Calculated properties

Calculations on AgKRbSb in Ama2 with DFT (r2SCAN) yield a ρ_calc of 4.057 g/cm³, an average nearest-neighbor distance of 3.181 angstrom, an a-axis length of 6.413 angstrom, a lattice parameter b of 8.401 angstrom, a c-axis lattice parameter of 10.76 angstrom and an average nearest-neighbor distance around Rb (CN = 15) of 3.978 angstrom.

With DFT (PBEsol), we obtain for GaSc2YN4 in R3m a ρ_calc of 5.512 g/cm³, an average nearest-neighbor distance of 2.233 angstrom, an a-axis length of 3.212 angstrom, a c-axis lattice parameter of 30.81 angstrom and a mean distance between the gallium site and the 6 closest atoms of 2.191 angstrom.

Calculations on TlLiC in F-43m with DFT (r2SCAN) yield a ρ_calc of 8.666 g/cm³, an average nearest-neighbor distance of 2.404 angstrom, an a-axis length of 5.552 angstrom and a mean distance between the thallium site and the 4 closest atoms of 2.404 angstrom.

Calculations on VTi5C6 in P-3m1 with DFT (r2SCAN) yield a ρ_calc of 5.062 g/cm³, an average nearest-neighbor distance of 2.140 angstrom, an a-axis length of 3.037 angstrom, a c-axis lattice parameter of 14.88 angstrom and a mean distance between the titanium site and the 6 closest atoms of 2.156 angstrom.

Calculations on InPO4 in F-43m with hybrid DFT (HSE06) yield a ρ_calc of 2.610 g/cm³, an average nearest-neighbor distance of 1.599 angstrom, an a-axis length of 8.112 angstrom and a mean distance between the phosphorus site and the 4 closest atoms of 1.521 angstrom. When InPO4 (Cmcm) is measured, the density is 4.9 g/cm³.

Calculations on ordered SrBr0.5Cl0.5I in Cm with rVV10 yield a ρ_calc of 3.776 g/cm³, an average nearest-neighbor distance of 3.065 angstrom, an average nearest-neighbor distance around Br (CN = 3) of 3.053 angstrom and an average nearest-neighbor distance around Cl (CN = 3) of 2.918 angstrom.

Calculations on Ti5Mo3 in Im-3m with DFT (r2SCAN) yield a ρ_calc of 6.846 g/cm³, an average nearest-neighbor distance of 2.748 angstrom, an a-axis length of 6.347 angstrom and a mean distance between the titanium site and the 8 closest atoms of 2.748 angstrom.

With DFT (r2SCAN), we obtain for Pt4AsP6N in P1 a ρ_calc of 9.519 g/cm³, an average nearest-neighbor distance of 2.158 angstrom, an a-axis length of 5.683 angstrom, a lattice parameter b of 5.691 angstrom, a c-axis lattice parameter of 5.691 angstrom and a mean shortest distance from N to any other atom of 1.682 angstrom.

With DFT (r2SCAN), we obtain for AgAuMgLa in R3m a ρ_calc of 8.209 g/cm³, an average nearest-neighbor distance of 2.904 angstrom, an a-axis length of 4.776 angstrom, a c-axis lattice parameter of 14.38 angstrom and a mean distance between the lanthanum site and the 14 closest atoms of 3.395 angstrom.

Calculations on Ga2Pt2LuSr in P-3m1 with DFT (r2SCAN) yield a ρ_calc of 10.22 g/cm³, an average nearest-neighbor distance of 2.753 angstrom, an a-axis length of 4.402 angstrom, a c-axis lattice parameter of 7.665 angstrom and a mean distance between the lutetium site and the 12 closest atoms of 2.980 angstrom.

Calculations on VZnCaO4 in Imma with DFT (r2SCAN) yield a ρ_calc of 4.290 g/cm³, an average nearest-neighbor distance of 1.889 angstrom, an a-axis length of 6.208 angstrom, a lattice parameter b of 6.615 angstrom, a c-axis lattice parameter of 8.309 angstrom and an average nearest-neighbor distance around Ca (CN = 6) of 2.302 angstrom.

With DFT (r2SCAN), we obtain for Ni4YGe in Cmmm a ρ_calc of 7.993 g/cm³, an average nearest-neighbor distance of 2.476 angstrom, an a-axis length of 5.004 angstrom, a lattice parameter b of 8.292 angstrom, a c-axis lattice parameter of 3.969 angstrom and a mean distance between the germanium site and the 8 closest atoms of 2.417 angstrom.

With rev-vdW-DF2, we obtain for Al2MgTe4 in R-3m a ρ_calc of 4.460 g/cm³, an average nearest-neighbor distance of 2.646 angstrom, an a-axis length of 4.244 angstrom, a c-axis lattice parameter of 42.15 angstrom and a first-shell ⟨d⟩ at the Te site of 2.683 angstrom.

With DFT (r2SCAN), we obtain for KLi2VSe4 in I-42m a ρ_calc of 3.368 g/cm³, an average nearest-neighbor distance of 2.502 angstrom, an a-axis length of 6.915 angstrom, a c-axis lattice parameter of 8.657 angstrom and an average nearest-neighbor distance around Li (CN = 4) of 2.652 angstrom.

With DFT (r2SCAN), we obtain for Nb3Ti3Ge2Si in P-62m a ρ_calc of 6.772 g/cm³, an average nearest-neighbor distance of 2.598 angstrom, an a-axis length of 6.839 angstrom, a c-axis lattice parameter of 3.606 angstrom and a mean distance between the niobium site and the 11 closest atoms of 2.894 angstrom.

With DFT (r2SCAN), we obtain for Mg4Sc4ZnAg in Cmmm a ρ_calc of 3.453 g/cm³, an average nearest-neighbor distance of 2.962 angstrom, an a-axis length of 4.808 angstrom, a lattice parameter b of 18.74 angstrom, a c-axis lattice parameter of 4.808 angstrom and a mean distance between the silver site and the 8 closest atoms of 2.911 angstrom.

Calculations on AgZn2B in R3m with DFT (r2SCAN) yield a ρ_calc of 7.728 g/cm³, an average nearest-neighbor distance of 2.377 angstrom, an a-axis length of 2.869 angstrom, a c-axis lattice parameter of 22.56 angstrom and a mean distance between the zinc site and the 3 closest atoms of 2.248 angstrom.

Calculations on AuAl in P213 with DFT (r2SCAN) yield a ρ_calc of 11.24 g/cm³, an average nearest-neighbor distance of 2.606 angstrom, an a-axis length of 5.096 angstrom and a mean distance between the gold site and the 7 closest atoms of 2.724 angstrom. As measured, AuAl (monoclinic B31, P21/m) has a density of 10.7 g/cm³.

With DFT (r2SCAN), we obtain for In4GaP3Bi2 in Imm2 a ρ_calc of 5.919 g/cm³, an average nearest-neighbor distance of 2.633 angstrom, an a-axis length of 4.322 angstrom, a lattice parameter b of 4.356 angstrom, a c-axis lattice parameter of 30.99 angstrom and a mean distance between the bismuth site and the 4 closest atoms of 2.815 angstrom.

Calculations on Na2LiTlI4 in Cmmm with DFT (r2SCAN) yield a ρ_calc of 4.588 g/cm³, an average nearest-neighbor distance of 3.167 angstrom, an a-axis length of 9.342 angstrom, a lattice parameter b of 13.05 angstrom, a c-axis lattice parameter of 4.542 angstrom and an average nearest-neighbor distance around Na (CN = 6) of 3.267 angstrom.

Calculations on Au2Sr2AsPO8 in Amm2 with DFT (r2SCAN) yield a ρ_calc of 6.454 g/cm³, an average nearest-neighbor distance of 1.811 angstrom, an a-axis length of 6.706 angstrom, a lattice parameter b of 6.204 angstrom, a c-axis lattice parameter of 9.932 angstrom and a first-shell ⟨d⟩ at the Au site of 2.341 angstrom.

Calculations on Zn2MgTe3 in Imm2 with DFT (r2SCAN) yield a ρ_calc of 4.918 g/cm³, an average nearest-neighbor distance of 2.671 angstrom, an a-axis length of 4.393 angstrom, a lattice parameter b of 13.22 angstrom, a c-axis lattice parameter of 6.252 angstrom and a mean distance between the tellurium site and the 4 closest atoms of 2.700 angstrom.

Calculations on MoGaSb in I4mm with DFT (r2SCAN) yield a ρ_calc of 9.249 g/cm³, an average nearest-neighbor distance of 2.769 angstrom, an a-axis length of 3.461 angstrom, a c-axis lattice parameter of 8.617 angstrom and a mean distance between the gallium site and the 10 closest atoms of 2.848 angstrom.

With DFT (r2SCAN), we obtain for L12 Au3Ni in Pm-3m a ρ_calc of 17.06 g/cm³, an average nearest-neighbor distance of 2.817 angstrom, an a-axis length of 3.984 angstrom and a mean distance between the gold site and the 12 closest atoms of 2.817 angstrom.

With DFT (r2SCAN), we obtain for Sr2PtP in Amm2 a ρ_calc of 6.318 g/cm³, an average nearest-neighbor distance of 2.741 angstrom, an a-axis length of 4.412 angstrom, a lattice parameter b of 4.574 angstrom, a c-axis lattice parameter of 10.45 angstrom and a mean distance between the strontium site and the 13 closest atoms of 3.507 angstrom.

Calculations on ordered Ti0.25Zr0.75N in Pmmm with DFT (PBEsol) yield a ρ_calc of 6.976 g/cm³, an average nearest-neighbor distance of 2.212 angstrom, an a-axis length of 3.162 angstrom, a lattice parameter b of 4.488 angstrom, a c-axis lattice parameter of 6.333 angstrom and a mean distance between the titanium site and the 6 closest atoms of 2.206 angstrom.

With DFT (r2SCAN), we obtain for Na2LiN9 in C2/m a ρ_calc of 1.921 g/cm³, an average nearest-neighbor distance of 1.474 angstrom, an a-axis length of 5.966 angstrom, a lattice parameter b of 10.61 angstrom, a c-axis lattice parameter of 5.081 angstrom and a cell angle beta (conventional cell) of 105.8 °.

With DFT (r2SCAN), we obtain for Al6Ni2W3Nb in R3m a ρ_calc of 9.198 g/cm³, an average nearest-neighbor distance of 2.507 angstrom, an a-axis length of 5.023 angstrom, a c-axis lattice parameter of 22.89 angstrom, an average nearest-neighbor distance around W (CN = 16) of 2.907 angstrom and an average nearest-neighbor distance around Nb (CN = 16) of 2.919 angstrom.

With DFT (r2SCAN), we obtain for VNbLa2O8 in I-4m2 a ρ_calc of 4.801 g/cm³, an average nearest-neighbor distance of 1.895 angstrom, an a-axis length of 7.522 angstrom, a c-axis lattice parameter of 6.720 angstrom, an average nearest-neighbor distance around V (CN = 4) of 1.720 angstrom and an average nearest-neighbor distance around Nb (CN = 4) of 1.845 angstrom.

With DFT (r2SCAN), we obtain for AuK2Br3Cl in Amm2 a ρ_calc of 3.958 g/cm³, an average nearest-neighbor distance of 2.730 angstrom, an a-axis length of 4.215 angstrom, a lattice parameter b of 10.24 angstrom, a c-axis lattice parameter of 10.70 angstrom and an average nearest-neighbor distance around K (CN = 8) of 3.365 angstrom.

Calculations on In3Er2La in P4/mmm with DFT (PBEsol) yield a ρ_calc of 8.389 g/cm³, an average nearest-neighbor distance of 3.246 angstrom, an a-axis length of 3.738 angstrom, a c-axis lattice parameter of 11.59 angstrom and a mean distance between the erbium site and the 8 closest atoms of 3.220 angstrom.

With DFT (r2SCAN), we obtain for MoTa4VC6 in P-3m1 a ρ_calc of 12.25 g/cm³, an average nearest-neighbor distance of 2.190 angstrom, an a-axis length of 3.118 angstrom, a c-axis lattice parameter of 15.18 angstrom and a mean distance between the molybdenum site and the 6 closest atoms of 2.204 angstrom.